At the r2SCAN level, the ZnBeAlPN₄ (110) surface (Pc, monoclinic) (remark: may be polar) shows a surface energy of 1.9 J/m².